Simulation summary

TaBe3BO7 (R3m, #160) by r²SCAN → energy above competing phases 66 meV/atom